GGA-PBEsol run on CdAlAsSe in #160 (remark: doubtful) finished: static ε_r = 11.5
r²SCAN run on CdAl2SeTe3 in P1 finished: static ε_r = 9.4
GGA-PBEsol run on SrMgTe2 in #166 finished: static ε_r = 15.4
GGA-PBEsol run on LaLuV2O8 in I-4m2 finished: static ε_r = 13.1
r²SCAN run on Mg5SeS2Te2 in #44 finished: static ε_r = 7.0
r²SCAN+D3(BJ)-ATM run on Sr2AuO2Br in #166 finished: static ε_r = 7.8
r²SCAN run on SrCaSe6 in P-4, on the lattice of SrCaS6 finished: static ε_r = 17.7
GGA-PBEsol run on B1 CaO, +3.6% shear strain between [110] and [001] finished: static ε_r = 15.8; vs observed: unstrained CaO (NaCl type, Fm-3m): static permittivity = 11.8